Computed values

Task: estimate the rev-vdW-DF2 result for the band of the antisymmetric N-C stretch of CH3 bonded to N (mixed with the rock of CH3 bonded to N; one mode per cell) at the reacting site before the step O-H* + (O)2Hf(C5H5)(NMe2)* → (O)3Hf(C5H5)* + HNMe2 (earlier: HfCp(NMe2)3 binds at O-H and loses NMe2 as HNMe2, then the grafted group loses NMe2 as HNMe2 to another O-H) on amorphous SiO2 with 4.1 OH/nm² (1.5 nm² surface cell) (remark: not checked against measurements; one small patch, and a learned potential made the glass).
Answer: IR intensity per cell with the field normal to the surface 1.6 km/mol